compound & theory & entropy of the singlet transition state relative to the separated reactants at 298 K and 1 bar [J/(mol K)] & zero-point energy of the singlet transition state relative to the separated reactants [kJ/mol] \\
\hline
reaction of BBr2F with HF to form BBrF2 and HBr in the gas phase & ωB97X-D3(BJ) & -137.9 & -3.5 \\